Relaxed structures from a DFT study of the reaction Ga(CH3)3(g) + H* → Ga(CH3)2* + CH4(g) (exchange with a surface group; the molecule's C atom bonds to the surface group's H atom, and the rest of the molecule stays on the surface) at a surface P atom on H-covered GaP(001)-2×2

They can include metastable forms and reference structures, such as a clean host or a free molecule. Learned potentials proposed many of the starting structures, and made any amorphous part.

A slab (C3Ga25H25P32), relaxed in r2SCAN+rVV10 with the first 28 atoms held:
85
Lattice="10.8736 0 0 0 10.8736 0 0 0 25" pbc="T T F"
H 0.59 0.59 6
H 6.027 0.59 6
H 2.128 2.128 6
H 7.565 2.128 6
H 4.846 4.846 6
H 10.283 4.846 6
H 0.59 6.027 6
H 6.027 6.027 6
H 2.128 7.565 6
H 7.565 7.565 6
H 4.846 10.283 6
H 10.283 10.283 6
P 1.359 1.359 6.929
P 6.796 1.359 6.929
P 4.078 4.078 6.929
P 9.514 4.078 6.929
P 1.359 6.796 6.929
P 6.796 6.796 6.929
P 4.078 9.514 6.929
P 9.514 9.514 6.929
Ga 2.718 0 8.288
Ga 8.155 0 8.288
Ga 0 2.718 8.288
Ga 5.437 2.718 8.288
Ga 2.718 5.437 8.288
Ga 8.155 5.437 8.288
Ga 0 8.155 8.288
Ga 5.437 8.155 8.288
P 4.113 1.351 9.648
P 6.867 4.03 9.642
P 1.354 4.11 9.644
P 9.552 6.786 9.647
P 1.43 9.467 9.642
P 6.788 9.548 9.642
P 9.465 1.433 9.652
P 4.027 6.871 9.652
Ga 0.033 0.026 10.847
Ga 5.466 5.462 10.842
Ga 2.769 2.771 10.901
Ga 8.214 8.215 10.894
Ga 5.469 0.023 11.12
Ga 0.036 5.459 11.12
Ga 8.202 2.784 11.167
Ga 2.77 8.225 11.167
P 1.4 1.382 12.149
P 6.838 6.826 12.133
P 4.13 4.122 12.174
P 9.566 9.565 12.174
P 6.827 1.393 12.572
P 9.566 4.126 12.597
P 1.389 6.842 12.571
P 4.121 9.574 12.603
Ga 0.104 2.535 13.719
Ga 5.256 2.801 13.736
Ga 2.922 5.393 13.708
Ga 8.141 5.701 13.719
Ga 5.576 8.018 13.696
Ga 10.705 8.265 13.742
Ga 8.403 10.86 13.727
Ga 2.684 0.254 13.762
P 2.017 3.483 14.849
P 6.232 4.723 14.842
P 7.483 8.921 14.849
P 0.746 10.201 14.872
P 4.662 6.3 15.034
P 10.051 0.901 15.152
P 3.593 1.922 15.173
P 9.044 7.346 15.154
H 3.261 9.035 15.785
H 1.677 3.836 16.175
H 6.518 4.47 16.204
H 7.131 9.236 16.181
H 1.059 9.883 16.211
H 4.793 9.612 16.452
C 3.876 9.068 16.691
H 1.778 6.327 17.103
Ga 4.203 7.212 17.363
H 3.33 9.659 17.432
H 6.778 7.144 17.719
C 2.567 6.208 17.853
H 2.77 5.141 17.973
C 5.903 6.833 18.296
H 6.009 5.77 18.522
H 2.168 6.574 18.803
H 5.931 7.371 19.247

A slab (C3Ga25H25P32), relaxed in r2SCAN+rVV10 with the first 28 atoms held:
85
Lattice="10.8736 0 0 0 10.8736 0 0 0 25" pbc="T T F"
H 0.59 0.59 6
H 6.027 0.59 6
H 2.128 2.128 6
H 7.565 2.128 6
H 4.846 4.846 6
H 10.283 4.846 6
H 0.59 6.027 6
H 6.027 6.027 6
H 2.128 7.565 6
H 7.565 7.565 6
H 4.846 10.283 6
H 10.283 10.283 6
P 1.359 1.359 6.929
P 6.796 1.359 6.929
P 4.078 4.078 6.929
P 9.514 4.078 6.929
P 1.359 6.796 6.929
P 6.796 6.796 6.929
P 4.078 9.514 6.929
P 9.514 9.514 6.929
Ga 2.718 0 8.288
Ga 8.155 0 8.288
Ga 0 2.718 8.288
Ga 5.437 2.718 8.288
Ga 2.718 5.437 8.288
Ga 8.155 5.437 8.288
Ga 0 8.155 8.288
Ga 5.437 8.155 8.288
P 9.465 1.432 9.646
P 6.868 4.029 9.641
P 1.353 4.109 9.643
P 4.027 6.872 9.646
P 1.43 9.468 9.642
P 6.79 9.547 9.644
P 4.115 1.349 9.653
P 9.55 6.788 9.654
Ga 0.024 0.022 10.842
Ga 5.469 5.467 10.835
Ga 2.772 2.776 10.901
Ga 8.21 8.217 10.905
Ga 5.479 0.023 11.126
Ga 0.037 5.455 11.124
Ga 8.205 2.778 11.161
Ga 2.771 8.221 11.161
P 1.386 1.391 12.139
P 6.828 6.827 12.139
P 4.128 4.138 12.168
P 9.558 9.574 12.184
P 6.845 1.391 12.577
P 9.56 4.117 12.598
P 1.399 6.837 12.566
P 4.136 9.555 12.601
Ga 2.66 0.211 13.703
Ga 0.09 2.525 13.726
Ga 5.312 2.85 13.707
Ga 2.977 5.441 13.724
Ga 8.128 5.689 13.717
Ga 5.558 7.973 13.736
Ga 10.708 8.251 13.724
Ga 8.405 10.853 13.771
P 2.001 3.519 14.826
P 6.206 4.763 14.862
P 7.49 8.895 14.861
P 0.767 10.172 14.863
P 3.572 1.948 15.026
P 9.058 7.324 15.139
P 10.081 0.88 15.184
P 4.632 6.33 15.165
H 6.259 0.491 15.798
H 1.721 3.798 16.184
H 6.536 4.429 16.195
H 7.157 9.193 16.2
H 1.13 9.851 16.19
H 6.879 2.03 16.408
C 6.319 1.133 16.684
H 3.564 9.969 17.202
H 6.91 0.597 17.433
Ga 4.479 1.517 17.366
H 4.425 4.105 17.646
C 3.442 10.794 17.91
H 2.377 0.144 18
C 4.144 3.247 18.262
H 3.093 3.36 18.537
H 3.786 10.437 18.884
H 4.729 3.303 19.184

A slab (C2Ga25H21P32), relaxed in r2SCAN+rVV10 with the first 28 atoms held:
80
Lattice="10.8736 0 0 0 10.8736 0 0 0 25" pbc="T T F"
H 0.59 0.59 6
H 6.027 0.59 6
H 2.128 2.128 6
H 7.565 2.128 6
H 4.846 4.846 6
H 10.283 4.846 6
H 0.59 6.027 6
H 6.027 6.027 6
H 2.128 7.565 6
H 7.565 7.565 6
H 4.846 10.283 6
H 10.283 10.283 6
P 1.359 1.359 6.929
P 6.796 1.359 6.929
P 4.078 4.078 6.929
P 9.514 4.078 6.929
P 1.359 6.796 6.929
P 6.796 6.796 6.929
P 4.078 9.514 6.929
P 9.514 9.514 6.929
Ga 2.718 0 8.288
Ga 8.155 0 8.288
Ga 0 2.718 8.288
Ga 5.437 2.718 8.288
Ga 2.718 5.437 8.288
Ga 8.155 5.437 8.288
Ga 0 8.155 8.288
Ga 5.437 8.155 8.288
P 4.114 1.35 9.648
P 9.463 1.435 9.65
P 6.868 4.03 9.643
P 1.352 4.112 9.645
P 9.55 6.787 9.649
P 4.027 6.871 9.648
P 1.43 9.467 9.64
P 6.788 9.549 9.646
Ga 0.029 0.026 10.838
Ga 5.463 5.464 10.842
Ga 2.774 2.776 10.897
Ga 8.209 8.212 10.9
Ga 5.484 0.041 11.126
Ga 0.021 5.45 11.124
Ga 8.207 2.784 11.173
Ga 2.769 8.221 11.158
P 1.393 1.389 12.135
P 6.854 6.8 12.138
P 4.152 4.104 12.17
P 9.568 9.565 12.172
P 6.828 1.413 12.587
P 9.553 4.133 12.612
P 1.384 6.842 12.563
P 4.12 9.576 12.592
Ga 8.412 0.003 13.714
Ga 2.695 0.281 13.729
Ga 0.092 2.535 13.706
Ga 2.899 5.359 13.662
Ga 5.608 8.042 13.653
Ga 10.69 8.253 13.739
Ga 5.354 2.923 13.797
Ga 8.036 5.613 13.788
P 2.024 3.465 14.837
P 7.492 8.93 14.837
P 0.769 10.192 14.846
P 4.745 6.197 14.918
P 3.621 1.932 15.137
P 6.338 4.635 15.146
P 9.026 7.335 15.139
P 10.071 0.89 15.152
H 1.682 3.835 16.159
H 7.114 9.26 16.161
H 1.096 9.878 16.185
H 1.755 7.262 16.447
Ga 4.234 6.95 17.05
C 2.338 7.29 17.37
H 6.674 7.041 17.797
H 2.185 8.254 17.86
H 1.942 6.52 18.039
C 5.714 7.213 18.284
H 5.685 8.227 18.687
H 5.623 6.522 19.125

A slab (C2Ga25H21P32), relaxed in r2SCAN+rVV10 with the first 28 atoms held:
80
Lattice="10.8736 0 0 0 10.8736 0 0 0 25" pbc="T T F"
H 0.59 0.59 6
H 6.027 0.59 6
H 2.128 2.128 6
H 7.565 2.128 6
H 4.846 4.846 6
H 10.283 4.846 6
H 0.59 6.027 6
H 6.027 6.027 6
H 2.128 7.565 6
H 7.565 7.565 6
H 4.846 10.283 6
H 10.283 10.283 6
P 1.359 1.359 6.929
P 6.796 1.359 6.929
P 4.078 4.078 6.929
P 9.514 4.078 6.929
P 1.359 6.796 6.929
P 6.796 6.796 6.929
P 4.078 9.514 6.929
P 9.514 9.514 6.929
Ga 2.718 0 8.288
Ga 8.155 0 8.288
Ga 0 2.718 8.288
Ga 5.437 2.718 8.288
Ga 2.718 5.437 8.288
Ga 8.155 5.437 8.288
Ga 0 8.155 8.288
Ga 5.437 8.155 8.288
P 6.868 4.026 9.639
P 1.366 4.105 9.65
P 9.553 6.785 9.649
P 4.014 6.872 9.643
P 1.429 9.466 9.641
P 6.786 9.564 9.639
P 4.113 1.354 9.655
P 9.468 1.422 9.652
Ga 5.448 5.453 10.823
Ga 0.034 0.016 10.852
Ga 2.79 2.783 10.926
Ga 8.211 8.228 10.879
Ga 5.475 0.036 11.133
Ga 0.041 5.451 11.118
Ga 8.207 2.771 11.16
Ga 2.762 8.223 11.167
P 1.389 1.394 12.144
P 6.778 6.875 12.072
P 4.168 4.117 12.208
P 9.574 9.541 12.191
P 6.843 1.404 12.596
P 9.564 4.116 12.58
P 1.408 6.812 12.581
P 4.115 9.575 12.591
Ga 8.005 5.636 13.576
Ga 2.699 0.273 13.722
Ga 0.11 2.535 13.735
Ga 3.001 5.418 13.746
Ga 5.501 7.969 13.705
Ga 10.742 8.239 13.746
Ga 8.417 10.855 13.73
Ga 5.337 2.865 13.814
P 2.04 3.485 14.848
P 7.426 8.924 14.814
P 0.78 10.179 14.862
P 6.287 4.784 15.009
P 8.943 7.305 15.043
P 10.078 0.87 15.167
P 3.609 1.919 15.157
P 4.649 6.335 15.166
H 9.825 4.105 15.885
H 1.69 3.808 16.179
H 7.119 9.219 16.163
H 1.125 9.862 16.196
Ga 7.859 5.507 16.732
C 9.377 4.276 16.865
H 9.064 3.309 17.263
H 10.14 4.696 17.523
H 6.299 7.299 17.699
C 7.017 6.595 18.118
H 7.779 7.14 18.677
H 6.478 5.936 18.804

A slab (C2Ga25H21P32), relaxed in r2SCAN+rVV10 with the first 28 atoms held:
80
Lattice="10.8736 0 0 0 10.8736 0 0 0 25" pbc="T T F"
H 0.59 0.59 6
H 6.027 0.59 6
H 2.128 2.128 6
H 7.565 2.128 6
H 4.846 4.846 6
H 10.283 4.846 6
H 0.59 6.027 6
H 6.027 6.027 6
H 2.128 7.565 6
H 7.565 7.565 6
H 4.846 10.283 6
H 10.283 10.283 6
P 1.359 1.359 6.929
P 6.796 1.359 6.929
P 4.078 4.078 6.929
P 9.514 4.078 6.929
P 1.359 6.796 6.929
P 6.796 6.796 6.929
P 4.078 9.514 6.929
P 9.514 9.514 6.929
Ga 2.718 0 8.288
Ga 8.155 0 8.288
Ga 0 2.718 8.288
Ga 5.437 2.718 8.288
Ga 2.718 5.437 8.288
Ga 8.155 5.437 8.288
Ga 0 8.155 8.288
Ga 5.437 8.155 8.288
P 4.115 1.347 9.65
P 6.871 4.029 9.64
P 1.337 4.113 9.639
P 4.026 6.883 9.644
P 1.432 9.469 9.641
P 6.795 9.534 9.649
P 9.476 1.43 9.652
P 9.547 6.787 9.655
Ga 5.475 5.48 10.824
Ga 0.039 0.021 10.853
Ga 2.758 2.773 10.879
Ga 8.203 8.194 10.925
Ga 5.481 0.017 11.119
Ga 0.023 5.457 11.134
Ga 8.219 2.783 11.16
Ga 2.767 8.228 11.167
P 4.081 4.179 12.109
P 1.416 1.382 12.158
P 6.841 6.787 12.175
P 9.562 9.568 12.179
P 6.845 1.396 12.55
P 9.557 4.117 12.625
P 1.385 6.845 12.563
P 4.149 9.552 12.61
Ga 5.332 2.942 13.584
Ga 2.707 0.224 13.741
Ga 0.113 2.53 13.723
Ga 2.977 5.467 13.714
Ga 5.55 7.946 13.74
Ga 10.694 8.247 13.729
Ga 8.411 10.858 13.743
Ga 8.081 5.629 13.81
P 2.032 3.53 14.815
P 7.471 8.916 14.848
P 0.779 10.177 14.864
P 3.65 2.011 15.045
P 6.175 4.671 15.012
P 10.091 0.883 15.168
P 4.626 6.311 15.165
P 9.035 7.345 15.158
H 6.847 1.122 15.906
H 1.721 3.819 16.164
H 7.133 9.25 16.181
H 1.109 9.848 16.199
Ga 5.445 3.098 16.733
C 6.684 1.587 16.879
H 7.653 1.913 17.261
H 6.274 0.834 17.555
H 3.614 4.628 17.672
C 4.347 3.949 18.105
H 3.833 3.187 18.693
H 4.994 4.53 18.764

A slab (C2Ga25H21P32), relaxed in r2SCAN+rVV10 with the first 28 atoms held:
80
Lattice="10.8736 0 0 0 10.8736 0 0 0 25" pbc="T T F"
H 0.59 0.59 6
H 6.027 0.59 6
H 2.128 2.128 6
H 7.565 2.128 6
H 4.846 4.846 6
H 10.283 4.846 6
H 0.59 6.027 6
H 6.027 6.027 6
H 2.128 7.565 6
H 7.565 7.565 6
H 4.846 10.283 6
H 10.283 10.283 6
P 1.359 1.359 6.929
P 6.796 1.359 6.929
P 4.078 4.078 6.929
P 9.514 4.078 6.929
P 1.359 6.796 6.929
P 6.796 6.796 6.929
P 4.078 9.514 6.929
P 9.514 9.514 6.929
Ga 2.718 0 8.288
Ga 8.155 0 8.288
Ga 0 2.718 8.288
Ga 5.437 2.718 8.288
Ga 2.718 5.437 8.288
Ga 8.155 5.437 8.288
Ga 0 8.155 8.288
Ga 5.437 8.155 8.288
P 6.869 4.026 9.639
P 1.366 4.105 9.65
P 9.553 6.786 9.649
P 4.014 6.872 9.642
P 1.428 9.466 9.641
P 6.786 9.564 9.64
P 4.113 1.354 9.655
P 9.468 1.422 9.652
Ga 5.447 5.453 10.823
Ga 0.034 0.017 10.853
Ga 2.791 2.782 10.926
Ga 8.211 8.228 10.879
Ga 5.475 0.037 11.134
Ga 0.041 5.451 11.119
Ga 8.207 2.771 11.16
Ga 2.762 8.224 11.166
P 1.389 1.394 12.145
P 6.777 6.874 12.072
P 4.169 4.117 12.208
P 9.573 9.541 12.192
P 6.843 1.405 12.597
P 9.564 4.116 12.58
P 1.409 6.813 12.58
P 4.115 9.576 12.592
Ga 8.003 5.635 13.576
Ga 2.7 0.273 13.722
Ga 0.11 2.535 13.735
Ga 3.001 5.418 13.745
Ga 5.502 7.969 13.705
Ga 10.744 8.24 13.745
Ga 8.417 10.856 13.731
Ga 5.338 2.868 13.817
P 2.04 3.486 14.847
P 7.425 8.924 14.814
P 0.78 10.179 14.863
P 6.288 4.786 15.013
P 8.943 7.305 15.04
P 10.078 0.87 15.169
P 3.609 1.919 15.158
P 4.648 6.336 15.165
H 9.82 4.095 15.897
H 1.691 3.809 16.179
H 7.117 9.216 16.163
H 1.124 9.862 16.198
Ga 7.867 5.523 16.732
C 9.376 4.283 16.876
H 9.057 3.323 17.286
H 10.144 4.705 17.527
H 6.229 7.242 17.698
C 7.031 6.629 18.106
H 7.782 7.271 18.569
H 6.604 5.979 18.873

A slab (C2Ga25H21P32), relaxed in r2SCAN+rVV10 with the first 28 atoms held:
80
Lattice="10.8736 0 0 0 10.8736 0 0 0 25" pbc="T T F"
H 0.59 0.59 6
H 6.027 0.59 6
H 2.128 2.128 6
H 7.565 2.128 6
H 4.846 4.846 6
H 10.283 4.846 6
H 0.59 6.027 6
H 6.027 6.027 6
H 2.128 7.565 6
H 7.565 7.565 6
H 4.846 10.283 6
H 10.283 10.283 6
P 1.359 1.359 6.929
P 6.796 1.359 6.929
P 4.078 4.078 6.929
P 9.514 4.078 6.929
P 1.359 6.796 6.929
P 6.796 6.796 6.929
P 4.078 9.514 6.929
P 9.514 9.514 6.929
Ga 2.718 0 8.288
Ga 8.155 0 8.288
Ga 0 2.718 8.288
Ga 5.437 2.718 8.288
Ga 2.718 5.437 8.288
Ga 8.155 5.437 8.288
Ga 0 8.155 8.288
Ga 5.437 8.155 8.288
P 9.462 1.437 9.642
P 6.867 4.032 9.641
P 1.354 4.109 9.649
P 4.03 6.868 9.644
P 1.431 9.463 9.637
P 6.788 9.549 9.647
P 4.112 1.353 9.655
P 9.552 6.785 9.654
Ga 0.038 0.037 10.82
Ga 5.457 5.457 10.846
Ga 2.784 2.789 10.916
Ga 8.199 8.201 10.899
Ga 5.48 0.032 11.133
Ga 0.029 5.451 11.129
Ga 8.205 2.779 11.161
Ga 2.774 8.219 11.154
P 1.391 1.39 12.136
P 6.825 6.817 12.147
P 4.148 4.123 12.194
P 9.554 9.589 12.15
P 6.822 1.43 12.579
P 9.559 4.115 12.61
P 1.422 6.81 12.567
P 4.127 9.553 12.59
Ga 10.787 8.311 13.636
Ga 8.411 0.04 13.697
Ga 2.728 0.278 13.7
Ga 0.125 2.542 13.729
Ga 7.905 5.466 13.725
Ga 5.484 7.916 13.721
Ga 5.357 2.94 13.814
Ga 3.02 5.421 13.767
P 2.059 3.467 14.843
P 7.395 8.994 14.777
P 0.786 10.202 14.841
P 8.945 7.393 14.879
P 3.633 1.907 15.125
P 10.076 0.882 15.16
P 6.277 4.655 15.2
P 4.677 6.285 15.211
H 1.717 3.766 16.181
H 7.158 9.236 16.151
H 1.115 9.843 16.173
H 1.144 6.245 16.554
H 10.768 5.094 17.03
Ga 9.835 7.441 17.025
C 0.324 6.072 17.256
H 9.277 9.808 17.735
C 9.211 8.835 18.226
H 0.733 6.058 18.266
H 8.164 8.664 18.485
H 9.799 8.856 19.143
